First-principles data

r2SCAN+rVV10 run on a free-standing (100) film of 6 cation layers cut from polar orthorhombic (Pca21) Hf0.5Zr0.5O2, polar axis c, Hf and Zr in alternate planes, 1×2 cell, bare, doped with 1 La for Hf and 1 interstitial H per 51 Å² cell, dopants in the middle layers (remark: not checked against measurements) finished: mean change on doping in the bond vectors of cation layer 1 (counted from the face with the higher vacuum level before doping) = 0.20 Å, mean change on doping in the bond vectors of cation layer 2 (counted from the face with the higher vacuum level before doping) = 0.28 Å, mean change on doping in the bond vectors of cation layer 3 (counted from the face with the higher vacuum level before doping) = 0.26 Å, mean change on doping in the bond vectors of cation layer 4 (counted from the face with the higher vacuum level before doping) = 0.11 Å, mean change on doping in the bond vectors of cation layer 5 (counted from the face with the higher vacuum level before doping) = 0.04 Å, mean change on doping in the bond vectors of cation layer 6 (counted from the face with the higher vacuum level before doping) = 0.02 Å
r2SCAN+rVV10 run on Pca2_1 ZrO2 (010) slab in vacuum (6 cation layers), Ps ∥ c, 2×1 cell, bare, 1 substitutional Si on the Zr site per 54 Å² cell, dopants in the subsurface (second) cation layer (remark: not checked against measurements) finished: mean change on doping in the bond vectors of cation layer 1 (counted from the face near the dopants) = 0.13 Å, mean change on doping in the bond vectors of cation layer 2 (counted from the face near the dopants) = 0.22 Å, mean change on doping in the bond vectors of cation layer 3 (counted from the face near the dopants) = 0.13 Å, mean change on doping in the bond vectors of cation layer 4 (counted from the face near the dopants) = 0.04 Å, mean change on doping in the bond vectors of cation layer 5 (counted from the face near the dopants) = 0.02 Å, mean change on doping in the bond vectors of cation layer 6 (counted from the face near the dopants) = 0.01 Å
r2SCAN+rVV10 run on Pca2_1 HfO2 (001) slab in vacuum (6 cation layers), polar c axis, 1×2 supercell, 2 OH⁻ adsorbed on the positive surface and as many H⁺ on the negative, 2 Lu substituting for Hf and 1 O vacancy, all per 52 Å² cell, dopants in the central layers (remark: not checked against measurements) finished: mean change on doping in the bond vectors of cation layer 1 (counted from the polarization's positive face) = 0.02 Å, mean change on doping in the bond vectors of cation layer 2 (counted from the polarization's positive face) = 0.05 Å, mean change on doping in the bond vectors of cation layer 3 (counted from the polarization's positive face) = 0.17 Å, mean change on doping in the bond vectors of cation layer 4 (counted from the polarization's positive face) = 0.31 Å, mean change on doping in the bond vectors of cation layer 5 (counted from the polarization's positive face) = 0.51 Å, mean change on doping in the bond vectors of cation layer 6 (counted from the polarization's positive face) = 0.49 Å
r2SCAN+rVV10 run on free-standing (110)-cut membrane of rutile-structured TiO2 (P42/mnm) comprising 6 cationic layers, 2 × 1 lateral supercell, no passivation, Sr_Ti ×1 and V_O ×1 per 38 Å² cell, dopants in the outermost cation plane (remark: not checked against measurements) finished: mean change on doping in the bond vectors of cation layer 1 (counted from the face near the dopants) = 1.15 Å, mean change on doping in the bond vectors of cation layer 2 (counted from the face near the dopants) = 0.16 Å, mean change on doping in the bond vectors of cation layer 3 (counted from the face near the dopants) = 0.07 Å, mean change on doping in the bond vectors of cation layer 4 (counted from the face near the dopants) = 0.03 Å, mean change on doping in the bond vectors of cation layer 5 (counted from the face near the dopants) = 0.01 Å, mean change on doping in the bond vectors of cation layer 6 (counted from the face near the dopants) = 0.01 Å
r2SCAN+rVV10 run on Pca2_1 Hf0.5Zr0.5O2 (100) slab in vacuum (6 cation layers), c-axis polar, Hf and Zr planes alternating, (1×2) cell, no adsorbates, 2 In substituted for Hf and 1 O vacancy in each 51 Å² cell, dopants in the cation layer just below the surface at the face of lower vacuum level before doping (remark: not checked against measurements) finished: mean change on doping in the bond vectors of cation layer 1 (counted from the face with the higher vacuum level before doping) = 0.01 Å, mean change on doping in the bond vectors of cation layer 2 (counted from the face with the higher vacuum level before doping) = 0.02 Å, mean change on doping in the bond vectors of cation layer 3 (counted from the face with the higher vacuum level before doping) = 0.03 Å, mean change on doping in the bond vectors of cation layer 4 (counted from the face with the higher vacuum level before doping) = 0.11 Å, mean change on doping in the bond vectors of cation layer 5 (counted from the face with the higher vacuum level before doping) = 0.37 Å, mean change on doping in the bond vectors of cation layer 6 (counted from the face with the higher vacuum level before doping) = 0.56 Å
r2SCAN+rVV10 run on freestanding anatase (I41/amd) TiO2 (101) slab with 6 cation layers, 2 × 1 lateral supercell, no passivation, Zn_Ti ×1 and V_O ×1 per 39 Å² cell, dopants in the outermost cation plane (remark: not checked against measurements) finished: mean change on doping in the bond vectors of cation layer 1 (counted from the face near the dopants) = 0.38 Å, mean change on doping in the bond vectors of cation layer 2 (counted from the face near the dopants) = 0.10 Å, mean change on doping in the bond vectors of cation layer 3 (counted from the face near the dopants) = 0.05 Å, mean change on doping in the bond vectors of cation layer 4 (counted from the face near the dopants) = 0.02 Å, mean change on doping in the bond vectors of cation layer 5 (counted from the face near the dopants) = 0.01 Å, mean change on doping in the bond vectors of cation layer 6 (counted from the face near the dopants) = 0.01 Å